Simulation summary

Q: What does r2SCAN meta-GGA give for an O atom (bonded to 2 In and 1 Zn; 3.33 Å from the defect) at interstitial H (charge -1; as a hydroxyl; nearest metals Zn at 2.5 Å, Zn at 2.6 Å, Zn at 2.7 Å, Zn at 2.8 Å and Zn at 2.9 Å) in In-Zn-O in the amorphous phase (In:Zn at. ratio 1:2) (remark: such values missed their lab check; a learned potential made the glass; it may ionize in a larger cell; metals trap two of the electrons, and in HSE06 such forms are almost never as stable as charge +1; includes a lasting rearrangement of the glass)?
A: The quadrupole coupling C_Q of ¹⁷O is 5.17 MHz and the field-gradient asymmetry η is 0.77.

Task: estimate the RPBE ΔSCF on r2SCAN+rVV10 geometries result for a Cl atom (bonded to Ta, and to Ir of the surface; one of 4 alike) of intact adsorbed TaCl5 on adsorbate-free Ir (111) facet (adsorbed at a surface density of 0.98 × 10¹⁴ per cm²) (remark: not checked against measurements).
Answer: core-level Cl 2p3/2 binding-energy shift (relative to Cl bonded to Ta in gaseous TaCl5, a mean over 5 such atoms, after adding the adsorbate-free surface's work function) -2.19 eV

Task: estimate the r2SCAN ΔSCF on r2SCAN+rVV10 geometries result for a surface O atom (bonded to O and 3 Hf; 3.6 Å below the adsorbate-free surface's top heavy atom; one of 2 alike) beside reacted XeF2 (split into Xe (with no bond to the surface) and 2 × F (on Hf)) on amorphous HfO$_2$ surface with F at an areal density of 6.7 atoms/nm² (adsorbed at a surface density of 0.84 × 10¹⁴ per cm²) (remark: its lab check passed, but had no case like this; one small patch, and a learned potential made the glass; the surface is metastable, as it has a lower form; other products may be lower).
Answer: initial-state part of the O 1s shift (relative to the substrate's own line) 2.67 eV

Q: What does DD-r2SCAN give for the V$_{C}$–H$_{i}$ pair in 4H-SiC in P6$_3$mc (C_h site, net magnetic moment 0 μB at q = +3 and 1 μB at q = +2, not the lowest-energy form but a metastable one at q = +3) (remark: one charge is never the lowest (negative U); one vibration describes it poorly; such barriers missed their lab check, and real ones can be far lower)?
A: The classical capture barrier from the configuration-coordinate curves (hole capture at charge +2) is 0.06 eV and the Marcus capture barrier (hole capture at charge +2) is 0.01 eV.

Task: estimate the r2SCAN ΔSCF on HSE06 geometries result for an added N atom (bonded to 1 Si at 1.70 Å, 2 Zn at 1.95 to 2.18 Å and 1 In at 2.15 Å; 0.2 Å into the amorphous InGaZnO4 from the interface) at an O vacancy with 2 N in place of 2 O beside it (charge +2; 1.1 Å into the amorphous InGaZnO4 from the interface) in a stack of a-SiO$_2$/a-InGaZnO$_4$ stack (remark: atoms' shifts narrowly missed their lab check; one small model of the interface; includes a wider rearrangement of the stack; an unsure alignment).
Answer: core-level N 1s binding energy (from the valence band maximum of amorphous InGaZnO4, calibrated to one measured line) 394.62 eV

Q: What does PBE0-D3(BJ)//ωB97X-D3(BJ) give for the formation of Sn(SiF$_2$CH$_3$)(CH$_3$)$_3$ from Sn(CH$_3$)$_4$ and SiF$_2$ via gas-phase insertion (remark: the same calculation in ωB97M-V missed its lab check on activation energies)?
A: The activation enthalpy at 298 K (from separated reactants, singlet path) is 57.5 kJ/mol.

Task: estimate the r2SCAN+rVV10 result for a Si atom (bonded to 2 F, and to 3 Mo of the surface) of intact adsorbed SiF2 on adsorbate-free Mo (110) facet (adsorbed at a surface density of 0.89 × 10¹⁴ per cm²).
Answer: shortest bond length Si-F 1.59 Å, longest bond length Si-F 1.68 Å, shortest bond length Si-Mo (to the surface) 2.45 Å, longest bond length Si-Mo (to the surface) 2.74 Å and height above the adsorbate-free surface's top heavy atom 2.0 Å

Task: estimate the rev-vdW-DF2 result for the dissociative step Si$_2$Cl$_6$* → 2 SiCl$_3$* on the Si-terminated TaSi$_2$(10$\bar{1}$2) slab precovered to 5.2 I nm⁻² (1.53 nm² surface supercell) (remark: this method missed its lab check on clean surfaces' barriers; only an estimate, as no saddle converged; it binds differently on the clean surface).
Answer: energy of the transition state less that on the clean surface, both relative to the gas 1.57 eV